GW (G0W0@HSE06) run on C3H5N9 (space group P-1), +1.5% biaxial strain in the (001) plane finished: theoretical lowest direct bandgap = 6.977 eV